| Formula | Space group | System | Method | Average Re 4f7/2 screening shift [eV] |
|---|---|---|---|---|
| hexagonal ScReC2 | P63/mmc, no. 194 | element: Re | r2SCAN | 0.35 |